Computed values

According to r²SCAN + Boltzmann transport with a constant mean free path, ReY3B7 (space group #63) (relaxed using the r2SCAN functional, a the shortest axis and b the longest) (remark: not checked against measurements) has a Δρ⊥/ρ0 (orbital, averaged over three axes, Bλ = 100 T·nm) of 3.0 %, a Δρ⊥/ρ0 (orbital, averaged over three axes, Bλ = 1000 T·nm) of 76 %, a longitudinal orbital MR ratio [ρ(B) − ρ(0)]/ρ(0) at Bℓ = 100 T nm, three-axis mean of 1.5 % and a longitudinal orbital MR ratio [ρ(B) − ρ(0)]/ρ(0) at Bℓ = 1000 T nm, three-axis mean of 27 %.
At the optB88-vdW//r²SCAN+rVV10 level, the reaction O-H* + HfCp(NMe2)3 → O-Hf(C5H5)(NMe2)2* + HNMe2 (HfCp(NMe2)3 = (cyclopentadienyl)tris(dimethylamido)hafnium) at a full inhibitor layer of CF3COOH (bound by CF3COOH + OH* → C2O2F3* + H2O; 4.2 per nm²) on amorphous HfO2 with 6.7 OH/nm² (supercell area of 1.19 nm²) (remark: not checked against measurements; an unconfirmed saddle; one patch of a glass that a learned potential made) shows an apparent activation energy relative to the separated reactants of 0.49 eV, an activation barrier from the adsorbed state of 1.49 eV and a ΔE‡ shift of the TS level by the inhibitor (inhibited − uninhibited, best site on each) of 2.23 eV.
According to r²SCAN+rVV10, the etch step (*O)2SiF2 + SF4(g) → (*O)SiF3 + *OSF3 (SF4 breaking the Si-O back bond; once the site has reacted with 1 HF) on α-cristobalite SiO2(101) with 4.9 single silanols per nm² (1.63 nm² cell) (remark: this method missed its lab check on barriers) has an activation energy from the adsorbed state of 1.13 eV, an ETS (relative to separated reactants) of 0.59 eV, an energy barrier for the reverse reaction of 0.28 eV and an overall reaction barrier, taken as the greatest climb from any state to one after it of 1.13 eV.
According to r²SCAN+rVV10, the coincidence interface of Cu(111) with C-terminated 3C-SiC(-1-1-1) (matched at 13:9 surface cells, rotated by 13.9°, SiC strained by -1.4% and -1.4%) (remark: the same calculation in r2SCAN missed its lab check; an idealized interface) has an adhesion work of 3.66 J m⁻².
According to TASK, L12 Ir3Ti (remark: not checked against measurements) has a ballistic conductance per unit area across the (001) plane of 0.962 ×10¹⁵ S/m², a ballistic conductance per unit area across the (110) plane of 0.917 ×10¹⁵ S/m², a ballistic conductance per unit area across the (111) plane of 0.930 ×10¹⁵ S/m² and an orientation-averaged ballistic conductance per unit area of 0.936 ×10¹⁵ S/m².
According to LDA, polar orthorhombic (Pca21) HfO2 with Si on 3.12% of the cation sites and uncompensated vacancies on 3.12% of the O sites (stress-free, one quasi-random Hf31SiO62 cell, single domain, axis 1 the long one and 3 along the polarization as counted from fluorite) (remark: not checked against measurements) has an elastic constant C11 of 404 GPa, an elastic constant C22 of 400 GPa, an elastic constant C33 of 371 GPa, an elastic constant C23 of 139 GPa, an elastic constant C13 of 130 GPa and an elastic constant C12 of 166 GPa.
At the LDA level, m-phase ZrO2 (P21/c) with a cerium content of 9.38% of all cations (zero pressure, one Zr29Ce3O64 SQS) shows a smallest pseudocubic lattice constant of 5.132 Å, a bpc (apc ≤ bpc ≤ cpc) of 5.208 Å and a longest edge of the pseudocubic cell of 5.276 Å.
At the rev-vdW-DF2 level, the reaction CCHCHCCHCC* → CCHCHC* + CHCC* on Mo(110) (remark: not checked against measurements) shows a reaction energy E_rxn, non-interacting separate adsorbates of -0.13 eV.
At the r²SCAN-D4//ωB97X-D3(BJ) level, the electron-induced loss of a singly charged chlorine cation from gas-phase SO2Cl2 leaving neutral SO2Cl and 2 free electrons (remark: not checked against measurements) shows a minimum energy thermochemically required for the reaction at 0 K of 15.52 eV.
According to PBEsol at r²SCAN's lattice, H_i-N_O in Si2N2O (space group #36) (charge state 0, Cs symmetry) has a N-H bond distance at the defect site of 1.025 Å.
According to ωB97M-V/SMD//B3LYP-D4 with no outer waters, the aqueous conversion of [Zn(C5H7O2)(OH)(H2O)3] (octahedral, singlet, ligand bound by 2 carbonyl O) to [Zn(C5H7O2)(OH)(H2O)] (tetrahedral, singlet, ligand bound by 2 carbonyl O) (balanced by liquid water; ligand, in any protonation state: acetylacetonate) (remark: not checked against measurements) has a standard Gibbs free energy change at 25 °C of -13.5 kJ mol⁻¹.
At the DD-PBE0 level, H_i in amorphous InGaZnO4 with a low mass density of 5.53 g/cm³ (model 8 (168 atoms/cell), Fermi level at EC, reservoir ½H2) (remark: a learned potential made the glass; not checked against measurements) shows a formation energy of the most favorable site in the +1 charge state of -0.61 eV and a formation energy at the most stable site in charge state -1 (hydride only at charge -1) of -0.06 eV.